Calculated properties

compound  system  method  remark  result
surface decomposition of SiFI* to SiF* + I* on the Si termination of Mo₃Si(110)  -  harmonic transition-state theory on RPBE//rev-vdW-DF2  -  log10 of the forward rate constant in s⁻¹ (200 °C) 10.6; log10 of the forward rate constant in s⁻¹ (300 °C) 11.0; log10 of the forward rate constant in s⁻¹ (400 °C) 11.3; log10 of the backward rate constant in s⁻¹ (300 °C, per site at unit coverages) 10.2
single gas-phase pair of neutral He and F atoms  lowest state found, E_int/V_nn, with V_nn the nuclear repulsion energy  scalar-relativistic r2SCAN  not checked against measurements  screening function (0.25 Å apart) 0.285; screening function (0.3 Å apart) 0.222; screening function (0.35 Å apart) 0.172; screening function (0.4 Å apart) 0.134; screening function (0.45 Å apart) 0.106; screening function (0.5 Å apart) 0.0845
Si-terminated IrSi(011) slab with Sb substituted at one Si site 2.7 Å below the surface  b < a < c setting  rev-vdW-DF2  this method missed its lab check on pure metals; reference state: a whole plane shifted sideways, so it may depend on the slab's size  segregation energy (from the like site 4.5 Å deep, negative if this site is favored) 0.14 eV
surface reaction CH₃C_ads → CH₃_ads + C_ads over Ru(0001)  -  rev-vdW-DF2  not checked against measurements  reaction energy (each species adsorbed separately) 0.28 eV